Calculated properties

AM05 run on V3WCo2Ge3 (vanadium tungsten cobalt germanide) in Amm2 finished: density of electronic states g(E) within roughly 0.2 eV on either side of the Fermi level = 0.916 states/eV per atom
HSE06 run on InAl3N3As in Cm, on the lattice of InAl3N3P finished: density of electronic states g(E) within roughly 0.2 eV on either side of the Fermi level = 0.060 states/eV per atom